Calculated properties

## tetragonal Ba2ZrTe2S2 (I4/mmm, #139)
r2SCAN+rVV10 shifted to the HSE06 gap results
computed blueshift of the absorption onset from the bandgap: 0.81 eV
direct absorption edge (α = 10 μm⁻¹): 1.98 eV
coefficient of direct absorption for 589 nm light: 12 per μm
theoretical maximum power conversion efficiency of a 0.5 μm thick solar cell from direct absorption: 9.1 %

## tetragonal UAsSe (P4/nmm, #129)
DFT-r2SCAN results
modulus of elasticity in shear: 51.3 GPa
Young's modulus: 128 GPa
Poisson's ratio ν: 0.24
theoretical density: 9.37 g/cc
bulk modulus B: 82.2 GPa
universal elastic anisotropy index: 0.20
lab value: density = 9.831 g/cm³ (PbFCl type, X-ray diffraction), bulk modulus = 99 GPa

## orthorhombic CaIrSn2 (Cmcm, #63)
DFT-r2SCAN results
L*: 74
CIE 1976 a* coordinate: -2
CIELAB b*: 1
colour coordinate C* (CIELAB): 2

## monoclinic Cs3Pu(PO4)2 (C2/m, #12)
DFT-r2SCAN results
formation energy per atom: -2.69 eV atom⁻¹

## orthorhombic SrF3 (Cmcm, #63)
DFT-r2SCAN results
formation energy per atom: -3.13 eV atom⁻¹

## orthorhombic Cs3B3O4(OH)4·2H2O (Cmc21, #36)
r2SCAN shifted to the HSE06 gap results
a-axis refractive index at 589 nm: 1.60
refractive index n_b at 589 nm: 1.60
refractive index along the c axis at 589 nm: 1.57

## Li4Er3TmS8 (R-3m)
DFT-r2SCAN results
average volume per atom: 19.9 Å^3/atom

## monoclinic Ca11Fe2N10 (Cm, #8)
r2SCAN shifted to the HSE06 gap results
long-wavelength limit of the optical refractive index n_∞: 2.33
optical dielectric constant: 5.45
index of refraction at 589 nm: 2.69
Δn(λ → ∞): 0.203
Δn(589 nm): 0.353
direct absorption edge (α = 1 μm⁻¹): 2.09 eV

## orthorhombic VPdPt (Cmcm, #63)
DFT-r2SCAN results
B_0: 204 GPa

## monoclinic NH4GaBP2O8(OH) (P21/c, #14)
DFT-r2SCAN results
computed minimum direct band gap: 5.71 eV

## monoclinic Sr4Cu2Au5 (P2/m, #10)
DFT-r2SCAN results
L*: 75
CIE 1976 a* coordinate: 0.00
CIELAB b*: 2
colour coordinate C* (CIELAB): 2

## tetragonal K2ZrWN4 (I-4, #82)
DFT-r2SCAN results
average partial charge on potassium by Bader partitioning: 0.82 e
average partial charge on zirconium by Bader partitioning: 2.30 e
average partial charge on tungsten by Bader partitioning: 2.46 e
average partial charge on nitrogen by Bader partitioning: -1.60 e

## RbLi2Br2Cl (Cmcm)
r2SCAN+rVV10 results
average partial charge on rubidium by Bader partitioning: 0.87 e
average partial charge on lithium by Bader partitioning: 0.89 e
average partial charge on bromine by Bader partitioning: -0.87 e
average partial charge on chlorine by Bader partitioning: -0.91 e

## monoclinic C10H11N3O3 (Cc, #9)
r2SCAN+rVV10 results
elastic stiffness constant C44: 8.2 GPa
elastic stiffness constant C55: 3.0 GPa
elastic stiffness constant C66: 10.8 GPa
elastic stiffness constant C15: -0.8 GPa
elastic stiffness constant C25: -0.3 GPa
elastic stiffness constant C35: 0.9 GPa

## triclinic C6H20FeN14O8 (P-1, #2)
r2SCAN+rVV10 results
B_0: 24 GPa

## orthorhombic EuAuIn4 (Cmcm, #63)
DFT-r2SCAN results
shortest Au–In distance: 2.77 angstrom
NN In–In separation: 3.05 angstrom
shortest Eu–In distance: 3.21 angstrom